IrPtNiAl3 (P4mm, no. 99) by PBEsol (remark: without LO-TO splitting) → highest phonon wavenumber at q = 0 (without LO–TO splitting) 400 cm⁻¹
InY2Ag (P4/mmm, no. 123) by HSE06 (remark: without LO-TO splitting) → highest phonon wavenumber at q = 0 (without LO–TO splitting) 153 cm⁻¹
NiAgSn (I4/mmm, no. 139) by r2SCAN (remark: without LO-TO splitting) → highest phonon wavenumber at q = 0 (without LO–TO splitting) 203 cm⁻¹
InAl5P4Bi2 (P3m1) by r2SCAN (remark: without LO-TO splitting) → highest phonon wavenumber at q = 0 (without LO–TO splitting) 440 cm⁻¹
W2TiSi2C5 (R3m), +2% uniaxial strain along [0001] by r2SCAN (remark: without LO-TO splitting) → highest phonon wavenumber at q = 0 (without LO–TO splitting) 765 cm⁻¹
ordered Cd0.4Zn0.6Se0.6Te0.4 (R3m, no. 160), -0.5% biaxial strain in the (11-20) plane by PET-OMat-S (machine-learned potential) (remark: without LO-TO splitting) → highest phonon wavenumber at q = 0 (without LO–TO splitting) 219 cm⁻¹
Ge2Sn4Se5Te (P3m1, no. 156), -1.5% biaxial strain in the (11-20) plane by r2SCAN (remark: without LO-TO splitting) → highest phonon wavenumber at q = 0 (without LO–TO splitting) 181 cm⁻¹
Sr2SCl2 (P-3m1, no. 164) by HSE06+D3(BJ) (remark: without LO-TO splitting) → highest phonon wavenumber at q = 0 (without LO–TO splitting) 231 cm⁻¹